Calculated properties

compound  space group  system  method  mean E_surf [J/m²]  mean surface stress (fxx + fyy)/2 (tension positive) [N/m]
Ta3Pd2  I4/mmm  (103) surface, ending in Ta over Ta and Pd and, on the other side, ending in Ta over Pd  r2SCAN  2.63  2.3